First-principles data

According to harmonic transition-state theory on optB88-vdW//rev-vdW-DF2, the reaction Ru(tmm)(CO)3* → Ru(CO)3* + tmm* on Ru(0001) precovered with 7.5 H per nm² (1.59 nm² cell, tmm: trimethylenemethane) (remark: the same calculation in rev-vdW-DF2 missed its lab check on clean surfaces' barriers; an adsorbed state may be short-lived; DFT didn't follow the whole path; may be too fast, as any rise to the separated fragments isn't counted) has a log10 of the forward rate constant in s⁻¹ (200 °C) of 7.8, a log10 of the forward rate constant in s⁻¹ (300 °C) of 8.6 and a log10 of the forward rate constant in s⁻¹ (400 °C) of 9.1.
At the harmonic transition-state theory on rev-vdW-DF2 level, MoOF$_{2}$* → MoF$_{2}$* + O* on Mo(321) (remark: this method missed its lab check on barriers) shows a log10 of the forward rate constant in s⁻¹ (200 °C) of 7.2, a log10 of the forward rate constant in s⁻¹ (300 °C) of 8.2, a log10 of the forward rate constant in s⁻¹ (400 °C) of 8.9 and a log10 of the backward rate constant in s⁻¹ (300 °C, per site at unit coverages) of 6.2.
At the harmonic transition-state theory on optB88-vdW//rev-vdW-DF2 level, H loss from cyclo[CH(CH$_{3}$)CH$_{2}$CH$_{2}$CH$_{2}$CH$_{2}$]* to the surface, giving cyclo[C(CH$_{3}$)CH$_{2}$CH$_{2}$CH$_{2}$CH$_{2}$]* + H*, on Rh(111) (remark: the same calculation in rev-vdW-DF2 missed its lab check on barriers) shows a log10 of the forward rate constant in s⁻¹ (200 °C) of 4.1, a log10 of the forward rate constant in s⁻¹ (300 °C) of 5.5, a log10 of the forward rate constant in s⁻¹ (400 °C) of 6.5, a log10 of the backward rate constant in s⁻¹ (300 °C, per site at unit coverages) of 7.1 and a log10 of the reaction probability per collision from the gas (300 °C) of -3.3.
At the harmonic transition-state theory on optB88-vdW//rev-vdW-DF2 level, the reaction (MeCp)* + O* → cyclo[C(CH2)CHCHCHCH]* + OH* on Ir(111) (remark: the same calculation in rev-vdW-DF2 missed its lab check on barriers; the barrier may be too low, as DFT didn't follow the whole path) shows a log10 of the forward rate constant in s⁻¹ (200 °C, per site at unit coverages) of 2.4, a log10 of the forward rate constant in s⁻¹ (300 °C, per site at unit coverages) of 4.3, a log10 of the forward rate constant in s⁻¹ (400 °C, per site at unit coverages) of 5.5 and a log10 of the backward rate constant in s⁻¹ (300 °C, per site at unit coverages) of 2.5.
At the harmonic transition-state theory on RPBE//rev-vdW-DF2 level, the decomposition AlClF* → AlCl* + F* over Al-terminated γ-TiAl(110) shows a log10 of the forward rate constant in s⁻¹ (200 °C) of 7.6, a log10 of the forward rate constant in s⁻¹ (300 °C) of 8.6, a log10 of the forward rate constant in s⁻¹ (400 °C) of 9.2 and a log10 of the backward rate constant in s⁻¹ (300 °C, per site at unit coverages) of 11.6.
According to harmonic transition-state theory on RPBE//rev-vdW-DF2, SiBr$_{2}$Cl$_{2}$* decomposition to SiBr$_{2}$Cl* + Cl* on the Si termination of C49-TiSi$_{2}$(021) in the a < c < b cell setting (remark: the reactant is unbound in this method, so this means little) has a log10 of the forward rate constant in s⁻¹ (200 °C) of 2.9, a log10 of the forward rate constant in s⁻¹ (300 °C) of 4.6 and a log10 of the forward rate constant in s⁻¹ (400 °C) of 5.8.
At the harmonic transition-state theory on rev-vdW-DF2 level, scission of surface-bound Co(CO)$_{3}$ into surface-bound Co(CO)$_{2}$ and CO on the Al/Co termination of CoAl(110) (remark: this method missed its lab check on barriers; an earlier saddle may be higher) shows a log10 of the forward rate constant in s⁻¹ (200 °C) of 9.4, a log10 of the forward rate constant in s⁻¹ (300 °C) of 10.1, a log10 of the forward rate constant in s⁻¹ (400 °C) of 10.5 and a log10 of the backward rate constant in s⁻¹ (300 °C, per site at unit coverages) of 4.3.
According to harmonic transition-state theory on optB88-vdW//rev-vdW-DF2, F atom transfer from adsorbed AlCl2F to the Al-terminated Al3Ta(110) surface, leaving AlCl2* (remark: the same calculation in rev-vdW-DF2 missed its lab check on barriers) has a log10 of the forward rate constant in s⁻¹ (200 °C) of 5.8, a log10 of the forward rate constant in s⁻¹ (300 °C) of 7.2, a log10 of the forward rate constant in s⁻¹ (400 °C) of 8.1, a log10 of the backward rate constant in s⁻¹ (300 °C, per site at unit coverages) of 13.0 and a log10 of the reaction probability per collision from the gas (300 °C) of 0.0.
At the harmonic transition-state theory on optB88-vdW//rev-vdW-DF2 level, CH$_{2}$NH(ads) → CH$_{2}$N(ads) + H(ads) on RhAl(110) with mixed Al/Rh termination (remark: the same calculation in rev-vdW-DF2 missed its lab check on barriers) shows a log10 of the forward rate constant in s⁻¹ (200 °C) of 5.5, a log10 of the forward rate constant in s⁻¹ (300 °C) of 6.9, a log10 of the forward rate constant in s⁻¹ (400 °C) of 7.9, a log10 of the backward rate constant in s⁻¹ (300 °C, per site at unit coverages) of 2.6 and a log10 of the reaction probability per collision from the gas (300 °C) of -0.2.
According to harmonic transition-state theory on RPBE//rev-vdW-DF2, the reaction Ir(EtCp)* → Ir(cyclo[C(CHCH3)CHCHCHCH])* + H* on Al/Ir-terminated IrAl(110) has a log10 of the forward rate constant in s⁻¹ (200 °C) of 5.6, a log10 of the forward rate constant in s⁻¹ (300 °C) of 6.8, a log10 of the forward rate constant in s⁻¹ (400 °C) of 7.7 and a log10 of the backward rate constant in s⁻¹ (300 °C, per site at unit coverages) of 9.8.
At the harmonic transition-state theory on RPBE//rev-vdW-DF2 level, Si(CH₃)₂(a) → SiCH₃(a) + CH₃(a) on the tungsten (110) surface shows a log10 of the forward rate constant in s⁻¹ (200 °C) of 11.2, a log10 of the forward rate constant in s⁻¹ (300 °C) of 11.5, a log10 of the forward rate constant in s⁻¹ (400 °C) of 11.7 and a log10 of the backward rate constant in s⁻¹ (300 °C, per site at unit coverages) of 2.6.
At the harmonic transition-state theory on RPBE//rev-vdW-DF2 level, the surface reaction CH$_{2}$CCHCCH$_{2}$* → CH$_{2}$CCHCCH* + H* on the Si-terminated PtSi(011) surface (axes b < a < c) shows a log10 of the forward rate constant in s⁻¹ (200 °C) of -2.1, a log10 of the forward rate constant in s⁻¹ (300 °C) of 0.4, a log10 of the forward rate constant in s⁻¹ (400 °C) of 2.1 and a log10 of the backward rate constant in s⁻¹ (300 °C, per site at unit coverages) of -3.7.
According to harmonic transition-state theory on optB88-vdW//rev-vdW-DF2, the reaction SiCl2OCH(CH2N(CH3)2)(CH3)* → dmap* + SiCl2* on Ni/Si-terminated NiSi(010) (axes b < a < c) (dmap: 1-dimethylamino-2-propoxide) (remark: the same calculation in rev-vdW-DF2 missed its lab check on barriers; the surface itself rearranges) has a log10 of the forward rate constant in s⁻¹ (200 °C) of 8.2, a log10 of the forward rate constant in s⁻¹ (300 °C) of 9.1 and a log10 of the forward rate constant in s⁻¹ (400 °C) of 9.8.